{"compound": "zinc chromite", "space_group": "I41/amd", "system": "+2.25% (001) biaxial strain", "method": "PBEsol", "magnetic moment per atom [Bohr magnetons per atom]": 0.0}
{"compound": "rock-salt thulium antimonide", "method": "r2SCAN+rVV10", "magnetic moment per atom [Bohr magnetons per atom]": 0.8}
{"compound": "Sc2TiBiO6", "space_group": "R3", "method": "PBE", "magnetic moment per atom [Bohr magnetons per atom]": 0.1}
{"compound": "Co4InTl", "space_group": "P-6m2", "method": "LDA", "magnetic moment per atom [Bohr magnetons per atom]": 0.6}
{"compound": "C14 Laves phase TiFe2", "space_group": "P63/mmc", "system": "(0001)-plane biaxial strain: -4.5%, cell clamped out of plane", "method": "LAK", "remark": "doubtful", "magnetic moment per atom [Bohr magnetons per atom]": 1.1}
{"compound": "Li2MnF5", "space_group": "C2/c", "method": "PBE+U", "magnetic moment per atom [Bohr magnetons per atom]": 0.0}
{"compound": "B2 CoFe", "observed": "saturation moment per atom 2.5 μB (0 K)", "method": "RPBE", "magnetic moment per atom [Bohr magnetons per atom]": 2.3}
{"compound": "MoNbN2", "space_group": "P4/mmm", "system": "on the lattice of HfNbN2", "method": "SCAN", "magnetic moment per atom [Bohr magnetons per atom]": 0.2}